First-principles data

With GGA-PBEsol, we obtain for BaNi2Cd [R-3m] a lowest optical phonon at the zone centre (negative if imaginary) of 51.28 cm⁻¹. Calculations on Zn2GeSiN4 [No. 82] with GGA-PBEsol yield a lowest optical phonon at the zone centre (negative if imaginary) of 172.4 cm⁻¹, a mean electronic relative permittivity of 5.592, a long-wavelength refractive index (mean over directions) of 2.365 and a birefringence (extraordinary less ordinary index) of -0.006. With GGA-PBEsol, we obtain for hexagonal diamond Si [P63/mmc] (+1.5% shear strain between [1-100] and [0001]) a lowest optical phonon at the zone centre (negative if imaginary) of 93.22 cm⁻¹. Calculations on Hf2GaSb3 [No. 115] (at 4.5 GPa) with PET-MAD-S 1.6 (machine-learned potential) yield a lowest optical phonon at the zone centre (negative if imaginary) of 73.22 cm⁻¹. Calculations on KAlS3 [No. 36] with PET-OMAD-S (machine-learned potential) yield a lowest optical phonon at the zone centre (negative if imaginary) of -88.98 cm⁻¹. With HSE, we obtain for Ta4Mo [No. 166] a lowest optical phonon at the zone centre (negative if imaginary) of 121.2 cm⁻¹. Calculations on antiperovskite Ca3SnO [No. 221] (-4.5% uniaxial strain along [111], other dimensions held) with GAM yield a lowest optical phonon at the zone centre (negative if imaginary) of 125.2 cm⁻¹. With HSE, we obtain for TlCdInCl6 [P312] (on the lattice of TlHgInCl6) a lowest optical phonon at the zone centre (negative if imaginary) of 31.09 cm⁻¹. With r²SCAN, we obtain for Fr2CsBiH2F4 [No. 139] a lowest optical phonon at the zone centre (negative if imaginary) of -210.0 cm⁻¹, a mean electronic relative permittivity of 2.912, a long-wavelength refractive index (mean over directions) of 1.706 and a birefringence (extraordinary less ordinary index) of 0.261. Calculations on GaAl2As2Sb [No. 119] with r²SCAN yield a lowest optical phonon at the zone centre (negative if imaginary) of 68.45 cm⁻¹, a mean lattice thermal conductivity at 300 K of 36.80 W/(m K), a lattice thermal conductivity across the c axis at 300 K of 39.95 W/(m K) and a mean lattice thermal conductivity at 300 K with a single isotope of each element of 37.55 W/(m K). Calculations on alpha-boron (+2.4% biaxial strain in the (0001) plane, other dimensions held) with r²SCAN yield a lowest optical phonon at the zone centre (negative if imaginary) of 478.2 cm⁻¹, a mean electronic relative permittivity of 8.971, a long-wavelength refractive index (mean over directions) of 2.995 and a birefringence (extraordinary less ordinary index) of -0.437. In experiments on unstrained B (beta-rhombohedral, R-3m), the electronic permittivity is 8.4 (polycrystal, short-wavelength side of the 21 um absorption band). In experiments on unstrained B (phase not stated), the refractive index is 3.4. With r²SCAN, we obtain for MnTiF6 (manganese hexafluorotitanate) [No. 225] (-1% uniaxial strain along [111]) a lowest optical phonon at the zone centre (negative if imaginary) of -41.69 cm⁻¹.